## hexagonal Sr3SbBO3 (11-24) [#194]
r2SCAN results
surface energy: 0.87 J/m²

## NaCr2S4 [P2/m], (11-1) surface
r2SCAN results
surface energy: 0.44 J/m²

## gunningite (ZnSO4·H2O), (010) face
r2SCAN+rVV10 results
surface energy: 0.70 J/m²

## trigonal V3Cr2Ga (10-12) [#164], no spin
PBEsol results
surface energy: 3.05 J/m²

## CuZn2GaS4 [I-42m], (001) surface
r2SCAN results
surface energy: 0.77 J/m²

## orthorhombic AgTe5 (201) [#63]
r2SCAN+rVV10 results
surface energy: 0.38 J/m²

## zircon-type YAsO4 [I41/amd], (100) surface
r2SCAN results
surface energy: 0.71 J/m²

## C36 NbZn2 (11-23) [#194]
r2SCAN results
surface energy: 2.15 J/m²

## Mo3Ir [Pm-3n], (310) surface
LDA results
surface energy: 3.34 J/m²

## antiperovskite Sr3PN (210) [#221]
r2SCAN results
remark: may be polar
surface energy: 0.74 J/m²

## hexagonal NdPtIn (11-20) [#189]
r2SCAN results
surface energy: 1.19 J/m²

## monoclinic Cd3Se2S (010) [#9]
r2SCAN+rVV10 results
surface energy: 0.52 J/m²

## rhombohedral NaAcS2 (10-17) [#166]
r2SCAN+rVV10 results
surface energy: 0.56 J/m²

## tetragonal MnIn3 (101) [#136]
r2SCAN results
surface energy: 0.67 J/m²

## orthorhombic HfTiZnN (150) [#63]
r2SCAN results
surface energy: 1.80 J/m²

## orthorhombic HgZn2Te2S (100) [#36]
r2SCAN+rVV10 results
surface energy: 0.37 J/m²